We ran DFT-r2SCAN on CsV<sub>2</sub>O<sub>5</sub> (No. 59) and found that its largest atomic moment is 0.40 μB, its magnetisation is 0.09 T and its lead of parallel spins over the best other order is 0.0 meV per magnetic atom.

We ran r²SCAN+U on Li<sub>2</sub>FeAlO<sub>4</sub> (No. 20) and found that its largest atomic moment is 3.80 μB, its magnetisation is 0.00 T and its lead of parallel spins over the best other order is -4.7 meV per magnetic atom.

When VFePt<sub>2</sub> (No. 123) is calculated with DFT-PBE, the largest atomic moment is 3.00 μB, the magnetisation is 0.00 T, the size of the spin polarisation at Fermi level is 0.0 % and the lead of parallel spins over the best other order is -21 meV per magnetic atom.

When Rb3NiO2(O2)2 (P-1) is calculated with r²SCAN+U, the largest atomic moment is 0.78 μB, the magnetisation is 0.00 T and the lead of parallel spins over the best other order is -5 meV per magnetic atom.

We ran DFT (LDA) on MnSbO<sub>4</sub> (No. 109) and found that its largest atomic moment is 1.78 μB, its magnetisation is 0.00 T, its size of the spin polarisation at Fermi level is 0.0 % and its lead of parallel spins over the best other order is -81 meV per magnetic atom.

When Cr(BF<sub>4</sub>)F (No. 15) is calculated with r²SCAN+rVV10, the largest atomic moment is 3.07 μB, the magnetisation is 0.53 T and the lead of parallel spins over the best other order is 0.0 meV per magnetic atom.

When Ra<sub>3</sub>FeIrO<sub>7</sub> (No. 107) is calculated with r²SCAN+U, the largest atomic moment is 3.81 μB, the magnetisation is 0.00 T, the size of the spin polarisation at Fermi level is 0.0 % and the lead of parallel spins over the best other order is -59.4 meV per magnetic atom.

When SnVO<sub>3</sub> (No. 99) is calculated with r²SCAN+rVV10, the largest atomic moment is 0.69 μB, the magnetisation is 0.00 T and the lead of parallel spins over the best other order is -15.4 meV per magnetic atom.

When Cu<sub>4</sub>CoO<sub>5</sub> (No. 15) is calculated with r²SCAN+U, the largest atomic moment is 2.49 μB, the magnetisation is 0.00 T and the lead of parallel spins over the best other order is -1.9 meV per magnetic atom.

We ran r²SCAN+U on Ag3Fe(AsO4)2 (C2/m) and found that its largest atomic moment is 4.05 μB, its magnetisation is 0.00 T and its lead of parallel spins over the best other order is -10 meV per magnetic atom.

We ran DFT-PBE on U7Sn2B10 (P-3m1) and found that its largest atomic moment is 1.70 μB, its magnetisation is 0.08 T, its size of the spin polarisation at Fermi level is 11 % and its lead of parallel spins over the best other order is 0.0 meV per magnetic atom.

When K<sub>2</sub>MgCrF<sub>6</sub> (No. 131) is calculated with r²SCAN+U, the largest atomic moment is 3.14 μB, the magnetisation is 0.34 T and the lead of parallel spins over the best other order is 3 meV per magnetic atom.